B2GP-PLYP-D3(BJ)//ωB97X-D3(BJ) predicts that the gas-phase dissociation Ru(allyl)Br → Ru(allyl) + Br (remark: not checked against measurements) has a bond cleavage energy at 0 K of 3.58 eV. r²SCAN gives a Sb atom occupying a Ta lattice site in orthorhombic tantalum(V) nitride (Wyckoff position 8f, coordinated by 6 N at 2.09 Å on average) a nearest-neighbour distance d_NN of Sb (neighbour: N), charge 0 of 2.00 angstrom and an off-centre displacement of the Sb atom at charge 0 of 0.05 angstrom. LAK on r2SCAN geometries gives an O atom (bonded to 3 In; 2.76 Å from the defect) at an O vacancy holding two H (charge +2; as one H on metal and a hydroxyl; the missing O was bonded to 4 In; nearest metals In at 2.1 Å, In at 2.2 Å, In at 2.3 Å, In at 2.7 Å and In at 3.6 Å) in a-InGaZnO (In:Ga:Zn = 4:1:1) (remark: such values missed their lab check; a learned potential made the glass; includes a lasting rearrangement of the glass) a NQCC C_Q for ¹⁷O of 4.21 MHz. transition-state theory on rev-vdW-DF2//r2SCAN+rVV10 predicts that the reaction SiH2Cl* → SiHCl* + H* (decomposition of an adsorbed fragment; the group's H moves to a surface Ge atom that is three or more bonds from its site, and its Si atom bonds to a surface Ge atom that is three or more bonds from its site) at the two atoms of one dimer (Ge-SiH2Cl and Ge-Cl) on (001)-(2×1) surface of Si with a Ge surface layer one atom thick, clean away from the reaction site (surface cell area 2.36 nm²) (remark: r2SCAN+rVV10 missed its lab check on barriers; a lower path may exist; a state with two lone dangling bonds may have a lower, spin-polarized form) has a log10[k(400 °C)/s⁻¹] of -2.9, a log10[k(600 °C)/s⁻¹] of 0.5, a log10[k(800 °C)/s⁻¹] of 2.7 and a log10[k(1000 °C)/s⁻¹] of 4.1. rev-vdW-DF2 predicts that an ordered monolayer of the thiol C6H6S (R-SH → RS* + ½ H2, R = phenyl) on (110) face of bare tantalum (surface density 3.72 molecules per nm², 2 in each cell) (remark: not checked against measurements) has a Φ_bare of 5.00 eV. LAK ΔSCF on r2SCAN geometries predicts that a Ga atom (with a share of the trapped electrons; neighbours O at 1.82, 1.87 and 1.94 Å; nearest metal In at 2.57 Å; 2.69 Å from the defect) at an O vacancy holding one H (charge -1; as H on metal; the missing O was bonded to 1 In, 1 Ga and 2 Zn; nearest metals Zn at 1.9 Å, Zn at 2.1 Å, In at 2.7 Å, Ga at 2.7 Å and Zn at 3.1 Å) in amorphous InGaZnO4 (remark: not checked against measurements; a learned potential made the glass; metals trap two of the electrons, and in HSE06 such forms are almost never as stable as charge +1; without the cell's charged background, about 0.2 eV higher per unit of positive charge) has a Ga 2p BE shift vs. mean Ga BE of the defect-free film of -0.74 eV. r²SCAN gives the F–C complex (Fᵢ–C_Si) in c-silicon (charge +1, C1 but nearly Cs symmetry, atom: the defect's F, with 2 Si as neighbours) a bond angle θ(Si-F-Si) of 162 degrees. r2SCAN+rVV10 gives wz-Al₀.₆₇Sc₀.₃₃N with a cation-site La concentration of 8.33% (zero external stress, random alloy modelled by one Al₂₈Sc₁₆La₄N₄₈ SQS) a volume/cation of 24.47 Å³, an axial ratio c/a of 1.531 and an average internal cell parameter u, in units of c of 0.3964. transition-state theory on RPBE//r2SCAN+rVV10 predicts that the reaction GeH4(g) → GeH3* + H* (dissociative adsorption) at the two atoms of one dimer (bare Si and bare Si) on clean Si(001)-2×1 with one Sb atom at the nearest top-layer site of the same type, not bonded to the site (surface cell area 2.36 nm²) (remark: r2SCAN+rVV10 missed its lab check on barriers) has a log10 of the reaction rate per free site in s⁻¹ from the gas at 1 Torr and 400 °C of -0.3, a log10 of the reaction rate per free site in s⁻¹ from the gas at 1 Torr and 600 °C of 0.5, a log10 of the reaction rate per free site in s⁻¹ from the gas at 1 Torr and 800 °C of 1.0 and a log10 of the reaction rate per free site in s⁻¹ from the gas at 1 Torr and 1000 °C of 1.4. PBE0-D3(BJ) predicts that the gas-phase reaction Al(CH3CH(CH2)CH3)2Cp → Al(CH3CH(CH2)CH3)(CH3)Cp + CH3CHCH2 (remark: not checked against measurements) has a reaction enthalpy at 298 K of 91.0 kJ mol⁻¹ and a reaction entropy ΔS at T = 298 K and p = 1 bar of 200 J/(mol K). PBEsol + Boltzmann transport gives D513 Ni2Al3(11-20) with one adsorbed H atom per cell (slab supercell with a 135 Å² surface area per side) (remark: the same calculation in r2SCAN missed its lab check on pure metals) a fraction of drift momentum lost in surface scattering, 1 - p (0 if specular) of 0.186, a resistivity increase due to surface scattering times film thickness, per surface, for thick films, averaged over the direction of current flow of 5.17 μΩ cm nm, a resistivity increase due to surface scattering times film thickness, per surface, for thick films carrying current along [0001] of 5.84 μΩ cm nm, a resistivity increase due to surface scattering times film thickness, per surface, for thick films carrying current along [11̄00] of 4.49 μΩ cm nm, a diffuse scattering cross section per defect of 10.2 Å² and a ρt (defective) − ρt (clean), scaled to an areal defect density of 1 nm⁻² of 2.85 μΩ cm nm. ωB97M-V//PBE0-D3(BJ) predicts that the gas-phase reaction CoCl2(NMe3) → CoCl2 + NMe3 (remark: this method missed its lab check) has a bond-breaking enthalpy at 298 K of 119.5 kJ mol⁻¹, a Gibbs free energy of reaction at 298 K and 1 bar of 79 kJ mol⁻¹, a Gibbs free energy of reaction at 500 K and 1 bar of 50 kJ mol⁻¹ and a Gibbs free energy of reaction at 700 K and 1 bar of 21 kJ mol⁻¹. r2SCAN + T-matrix and Boltzmann transport predicts that a F atom occupying a C lattice site in 3C-silicon carbide [#216] (charge state +1, off-center F, free-carrier scattering neglected, defect concentration 1×10²⁰ cm⁻³) (remark: this method missed its lab check on dopants that give free carriers; the defect's scattering is probably a little low; may not be converged in the phonon mesh; its structure depends on the supercell's size) has a κ_ph at room temperature for a 20 nm phonon-boundary scattering length of 28.3 W/m-K, a κ_ph at room temperature for a 100 nm phonon-boundary scattering length of 57.1 W/m-K and a κ_ph at room temperature for a 1000 nm phonon-boundary scattering length of 91.8 W/m-K. harmonic transition-state theory on r2SCAN+rVV10//rev-vdW-DF2 gives the conversion of adsorbed TaCl₅ and adsorbed SiCl₃ into adsorbed TaCl₄ and adsorbed SiCl₄ on Si-terminated TaSi₂(101̄2) (remark: the same calculation in rev-vdW-DF2 missed its lab check on barriers; the surface itself rearranges; the barrier may be far too high, as the path may not begin at the reactant's lowest pose; further bonds break past the saddle) a base-10 logarithm of the per-site forward rate constant in s⁻¹ at 200 °C and unit coverages of -5.1, a base-10 logarithm of the per-site forward rate constant in s⁻¹ at 300 °C and unit coverages of -2.1, a base-10 logarithm of the per-site forward rate constant in s⁻¹ at 400 °C and unit coverages of 0.0 and a log10 of the backward rate constant in site⁻¹ s⁻¹ at 300 °C and unit coverages of 1.9. r²SCAN gives an O atom (bonded to 1 In, 1 Ga and 2 Zn; 2.44 Å from the defect) at an O vacancy (charge +2; the missing O was bonded to 1 In, 1 Ga and 2 Zn; nearest metals Zn at 2.4 Å, In at 2.4 Å, Zn at 2.6 Å, Ga at 2.8 Å and Ga at 3.6 Å) in a-InGaZnO (In:Ga:Zn = 1:1:2) (remark: such values missed their lab check; a learned potential made the glass; includes a lasting rearrangement of the glass; the sign means little, as η is near 1) a NQCC C_Q for ¹⁷O of -1.94 MHz and a η_Q of 0.92. r²SCAN gives clean Si-terminated MoSi₂(101) surface (C11b) (termination whose next layer down is (Si) at a depth of 0.98 Å, minimal surface unit cell) (remark: not checked against measurements) a proportion of electrons scattered into another band on reflection of 0.01. LC-ωPBE-D3(BJ)/SMD//B3LYP-D4 gives the aqueous reaction H2O + H14Si9 (SMILES [SiH2]1[SiH]2[SiH2][SiH]3[SiH2][SiH]1[SiH2][SiH]3[SiH2]2) → H14OSi9 (SMILES O[Si]12[SiH2][SiH]3[SiH2][SiH]([SiH2][SiH]1[SiH2]3)[SiH2]2) + H2 (purely implicit solvation in pure water, undissociated molecules at 1 M) (remark: checked against only a few measurements) a Δ_rG(25 °C) of -33.1 kJ mol⁻¹. rev-vdW-DF2 gives the transition state for diffusion of O into the Al/Co-terminated CoAl(110) surface (1.5 O atoms/nm², between its most stable site up to 2.15 Å deep and that 2.15 to 4.3 Å deep) a height of the oxygen atom over the uppermost atoms of the pristine surface of -1.99 angstrom, an O–Co NN distance of 1.82 angstrom, an O–Al NN distance of 1.98 angstrom and a Bader effective charge of O of -1.60 e. r²SCAN gives tetragonal (P42/nmc) HfO₂ co-doped with La on 6.25% and Y on 6.25% of the cation sites, with compensating vacancies on 3.12% of the O sites (zero external stress, random alloy modelled by one Hf₂₈La₂Y₂O₆₂ SQS) (remark: the same calculation in r2SCAN+rVV10 missed its lab check; the tetragonal cell is distorted, and is tetragonal only on average) an ε_r^S (static, mean) of 34.5, a lowest principal static κ at fixed strain of 22.2, an intermediate principal static dielectric constant at constant strain of 37.4 and an ε_max^S (static, largest principal value) of 43.9. harmonic transition-state theory on RPBE//rev-vdW-DF2 predicts that the surface reaction CCHCHCHCHC_ads → CHCHCHC_ads + CHC_ads on C54 TiSi₂(111), Si termination (remark: the surface itself rearranges; the barrier may be far too high, as the path may not begin at the reactant's lowest pose) has a log10 of the backward rate constant in site⁻¹ s⁻¹ at 300 °C and unit coverages of 8.0. r²SCAN gives Cl on O's site in amorphous In-Ga-Zn oxide (In:Ga:Zn = 1:2:1) (remark: a learned potential made the glass; not checked against measurements; some of its traps are shallow in r2SCAN, and may ionise in a larger cell) a standard deviation of the (+1/-1) charge transition level over sites of 0.30 eV. r²SCAN gives the vacancy–C complex (V_B–C_N) in cubic boron nitride (q = -2) (remark: such values missed their lab check, which had only other elements) an initial-state chemical shift of the B 1s binding energy with respect to the defect-free host, averaged over 3 atoms located 1.9 Å from the center of the defect of -1.92 eV, an initial-state chemical shift of the B 1s binding energy with respect to the defect-free host, averaged over 3 atoms located 2.7 Å from the center of the defect of -1.71 eV and an initial-state chemical shift of the B 1s binding energy with respect to the defect-free host, averaged over 3 atoms located 3.2 Å from the center of the defect of -1.57 eV. harmonic transition-state theory on optB88-vdW//rev-vdW-DF2 predicts that the elementary step cyclo[CH(SiI₃)CHCHCHCH]* → cyclo[CH(SiI₂)CHCHCHCH]* + I* over Si-terminated IrSi(011) (lattice parameters b < a < c) (remark: the same calculation in rev-vdW-DF2 missed its lab check on barriers) has a log10 of the rate constant of the forward reaction in s⁻¹ at 200 °C of 8.7, a log10 of the rate constant of the forward reaction in s⁻¹ at 300 °C of 9.5, a log10 of the rate constant of the forward reaction in s⁻¹ at 400 °C of 10.1, a log10 of the backward rate constant in site⁻¹ s⁻¹ at 300 °C and unit coverages of -8.5 and a log10 of the fraction of gas-phase collisions with the surface that lead to reaction at 300 °C of 0.0. r²SCAN predicts that scandium-doped tetragonal HfO₂ (space group P42/nmc) with Sc on 12.5% of its cation sites and compensating vacancies on 3.12% of its O sites (in-plane lattice fixed to the polar phase's (111) plane at +2% biaxial strain, most stable orientation of this phase, one Hf₂₈Sc₄O₆₂ special quasirandom structure) (remark: the same calculation in r2SCAN+rVV10 missed its lab check; the tetragonal cell is distorted, and is tetragonal only on average) has an ε_r^S (static, mean) of 26.4, a clamped out-of-plane static dielectric constant, with the fourfold axis tilted about 55° from the normal of 23.0, a lowest principal static κ at fixed strain of 19.5, an intermediate principal static dielectric constant at constant strain of 28.5 and an ε_max^S (static, largest principal value) of 31.1.